{"formula": "RbSbSeO₆", "sg": "P312, #149", "xc": "DFT-r2SCAN", "mean electron mass [electron masses]": 0.60}
{"formula": "CaPuTiO₆", "sg": "P3̄1c, #163", "xc": "DFT-r2SCAN", "mean electron mass [electron masses]": 17.00}
{"formula": "FeNpI₆", "sg": "P3̄1m, #162", "xc": "r2SCAN+U+rVV10", "mean electron mass [electron masses]": 8.80}
{"formula": "C₁₄H₈O₂N₂Br₂", "sg": "P1̄, #2", "xc": "r2SCAN+rVV10", "mean electron mass [electron masses]": 3.70}
{"formula": "SrTeO3", "sg": "P21/c", "xc": "DFT-r2SCAN", "mean electron mass [electron masses]": 1.30}
{"formula": "Ca₇CuPt₂O₁₂", "sg": "C2, #5", "xc": "DFT-r2SCAN", "mean electron mass [electron masses]": 9.50}
{"formula": "YRhH6", "sg": "R-3m", "xc": "DFT-r2SCAN", "mean electron mass [electron masses]": 0.55}
{"formula": "NiAs2O6", "sg": "P-31m", "xc": "r2SCAN+U", "mean electron mass [electron masses]": 0.35}
{"formula": "Na₂CaPbF₈", "sg": "Pmmm, #47", "xc": "DFT-r2SCAN", "mean electron mass [electron masses]": 1.20}
{"formula": "Rb₂Ac₂USe₆", "sg": "C2/m, #12", "xc": "r2SCAN+rVV10", "mean electron mass [electron masses]": 40.00}
{"formula": "CaLuIO₆", "sg": "P3̄1c, #163", "xc": "DFT-r2SCAN", "mean electron mass [electron masses]": 0.71}
{"formula": "Cs5P2I", "sg": "I4/mcm", "xc": "r2SCAN+rVV10", "mean electron mass [electron masses]": 1.10}
{"formula": "Mg2(BO3)F", "sg": "R-3c", "xc": "DFT-r2SCAN", "mean electron mass [electron masses]": 0.62}
{"formula": "C4H6O6Zn", "sg": "P21/c", "xc": "r2SCAN+rVV10", "mean electron mass [electron masses]": 2.80}
{"formula": "CaBi₂NiO₆", "sg": "P2₁/c, #14", "xc": "r2SCAN+U", "mean electron mass [electron masses]": 1.10}
{"formula": "CsNa₂I₃", "sg": "Immm, #71", "xc": "r2SCAN+rVV10", "mean electron mass [electron masses]": 0.34}